freestanding Hf0.5Zr0.5O2 membrane with (100) faces and 6 cation layers, derived from the polar oIII polymorph (Pca2_1), polar axis c, Hf and Zr in alternate planes, 1×2 cell, bare, doped with 1 Si for Hf per 51 Å² cell, dopants in the outermost cation layer at the face with the lower vacuum level before doping by one-shot HSE06 on r2SCAN+rVV10 orbitals and geometries (remark: not checked against measurements; the doped film is only metastable) → Si solution energy E_sol (α-cristobalite as source, monoclinic HfO2 as by-product) 0.165 eV per Si
a free-standing (001) film of 6 cation layers cut from polar orthorhombic (Pca21) ZrO2, polar axis c, 1×2 cell, with 2 × (OH⁻ added on the positive face and H⁺ added on the negative face), doped with 1 Si for Zr per 53 Å² cell, dopants in the outermost cation layer at the polarization's negative face by LDA on r2SCAN+rVV10 geometries (remark: not checked against measurements) → Si solution energy E_sol (α-cristobalite as source, monoclinic ZrO2 as by-product) -0.930 eV per Si
unsupported (101) nanosheet comprising 6 cationic layers of t-HfO2 (P42/nmc), indexed on a 3.6 × 3.6 × 5.2 Å cell, 1×2 cell, bare, doped with 1 Si for Hf per 89 Å² cell, dopants in the outermost cation layer by r2SCAN on r2SCAN+rVV10 geometries (remark: not checked against measurements; the doped film is only metastable) → Si solution energy E_sol (α-cristobalite as source, monoclinic HfO2 as by-product) 0.387 eV per Si, ΔE_vac(doped) − ΔE_vac(undoped) with ΔE_vac taken as dopant-side face minus far face 0.62 eV